DFT results

PBE predicts that V₃CrSiB₄ [#59] (no spin) has a bulk modulus of 261 GPa.
PBE predicts that CrV₂N₃ [#166] (no spin) has a bulk modulus of 335 GPa.
PBE gives Ti₃Sb [#63] a bulk modulus of 120 GPa.
r2SCAN predicts that Sr₂CrOsO₆ [#225] has a bulk modulus of 186 GPa.
r2SCAN predicts that β-molybdenum digermanide has a bulk modulus of 177 GPa.
r2SCAN predicts that Ba₂LaNbO₆ [#225] has a bulk modulus of 133 GPa.
r2SCAN gives LiMo₃Se₃Br [#2] (no spin) a bulk modulus of 51 GPa.
r2SCAN gives EuZnIn [#194] a bulk modulus of 44 GPa.
r2SCAN+rVV10 predicts that PtSi₂As₂ [#5] has a bulk modulus of 129 GPa.
r2SCAN+rVV10 gives BaMgSi [#62] a bulk modulus of 37 GPa.
r2SCAN+rVV10 predicts that Th(PO₂Cl₂)(PO₄) [#14] has a bulk modulus of 39 GPa.
r2SCAN gives EuRh5InAs2 [P4/mmm] a bulk modulus of 139 GPa.
r2SCAN gives molybdenum trifluoride (MoF₃) [#167] a bulk modulus of 21 GPa.
r2SCAN gives BaMnRuSb₂ [#129] a bulk modulus of 51 GPa.
r2SCAN gives Hf₅Ru₁₁B₄ [#83] a bulk modulus of 258 GPa.
r2SCAN gives NbMoSi4 [P6422] a bulk modulus of 201 GPa.
r2SCAN predicts that LaAu₂GaSi [#107] has a bulk modulus of 107 GPa.
PBE gives CrSiB [#63] a bulk modulus of 238 GPa.
r2SCAN gives CeFeCoB₆ [#44] a bulk modulus of 231 GPa.
r2SCAN predicts that Cr₂SiO₆ [#136] has a bulk modulus of 274 GPa.
r2SCAN predicts that Heusler Cu2ZrAl [Fm-3m] has a bulk modulus of 141 GPa.
r2SCAN gives NiPdS₂ [#115] a bulk modulus of 112 GPa.
r2SCAN+rVV10 predicts that TlTaOCl₄ [#12] has a bulk modulus of 32 GPa.
PBE predicts that Nb₄TcRu₃ [#229] has a bulk modulus of 237 GPa.